First-principles data

With r²SCAN, we obtain for the (10-10) surface of WCo5 (space group P-62m) (7.5 Å film) an electronic density of states near the Fermi level (within about 0.2 eV) of 0.956 states/eV per atom, a spin polarization near the Fermi level of -18.90 % and a largest atomic spin magnetic moment of 1.856 μ_B. Calculations on the (100) surface of Ta3Al2 (space group P4/mbm) (6.9 Å film) with HISS+SOC yield an electronic density of states near the Fermi level (within about 0.2 eV) of 0.540 states/eV per atom.